| Formula | Case | Method | Result |
|---|---|---|---|
| the gas-phase reaction MgCl(hmds) → MgCl + hmds | hmds: bis(trimethylsilyl)amido | PBE0-D3(BJ) | Mg-N distance to the leaving ligand in the reactant 1.913 Å; total Wiberg-Mayer bond order to the leaving ligand 0.30; relaxed force constant of the bond that breaks 232 N/m; Bader charge on the leaving ligand in the reactant -0.84 e; electronic dissociation energy to unrelaxed fragments 403 kJ/mol |
| gas-phase reaction MgCp(NCO) → MgCp + NCO | - | PBE0-D3(BJ) | Mg-N distance to the leaving ligand in the reactant 1.881 Å; total Wiberg-Mayer bond order to the leaving ligand 0.32; relaxed force constant of the bond that breaks 264 N/m; Bader charge on the leaving ligand in the reactant -0.89 e; electronic dissociation energy to unrelaxed fragments 473 kJ/mol |
| gas-phase reaction Mg(NHtBu)2 → Mg(NHtBu) + NHtBu | - | PBE0-D3(BJ) | Mg-N distance to the leaving ligand in the reactant 1.898 Å; total Wiberg-Mayer bond order to the leaving ligand 0.42; relaxed force constant of the bond that breaks 262 N/m; Bader charge on the leaving ligand in the reactant -0.84 e; electronic dissociation energy to unrelaxed fragments 319 kJ/mol |
| the gas-phase reaction MgCp2(NMe3) → MgCp2 + NMe3 | - | PBE0-D3(BJ) | Mg-N distance to the leaving ligand in the reactant 2.479 Å; total Wiberg-Mayer bond order to the leaving ligand 0.13; relaxed force constant of the bond that breaks 18 N/m; Bader charge on the leaving ligand in the reactant -0.01 e; electronic dissociation energy to unrelaxed fragments 79 kJ/mol |
| gas-phase reaction Mg(triaz)2 → Mg(triaz) + triaz | triaz: 1,3-diisopropyltriazenido | PBE0-D3(BJ) | Mg-N distance to the leaving ligand in the reactant 2.059 Å; total Wiberg-Mayer bond order to the leaving ligand 0.42; Bader charge on the leaving ligand in the reactant -0.85 e; electronic dissociation energy to unrelaxed fragments 441 kJ/mol |
| gas-phase reaction Mg(acac)2(NCMe) → Mg(acac)2 + MeCN | NCMe: acetonitrile, acac: acetylacetonato | PBE0-D3(BJ) | Mg-N distance to the leaving ligand in the reactant 2.198 Å; total Wiberg-Mayer bond order to the leaving ligand 0.13; relaxed force constant of the bond that breaks 54 N/m; Bader charge on the leaving ligand in the reactant 0.02 e; electronic dissociation energy to unrelaxed fragments 70 kJ/mol |